Calculated properties

formula, case, functional, shortest Sb-S distance (center to ligand) [Å], longest Sb-S distance (center to ligand) [Å], smallest S-Sb-S angle [degrees], largest S-Sb-S angle [degrees]
gaseous Sb(SH)3⁺, "doublet, cation of: tris(sulfanyl)antimony", ωB97X-D3(BJ), 2.349, 2.470, 69, 97